DFT results

LDA predicts that Co2NiSi6 (Cmmm) has a DOS within ~0.4 eV of E_F of 0.259 states/eV per atom.
PBE gives KLaSn2O6 (P4/mmm) (+1.5% biaxial strain in the (001) plane) an electron effective mass m* of 0.18 m_0.
PBEsol gives CaLiTl2 (#216) a crystal density of 7.622 g/cm3, an average nearest-neighbor distance ⟨d_NN⟩ of 3.183 Å, an a-axis length of 7.351 Å and an average of the 8 shortest interatomic distances from the Tl site of 3.183 Å.
PW91 gives PtY2Zn (#123) (+1% biaxial strain parallel to (001)) a DOS within ~0.2 eV of E_F of 0.599 states/eV per atom and an average v_F of 4.780 10⁵ m/s.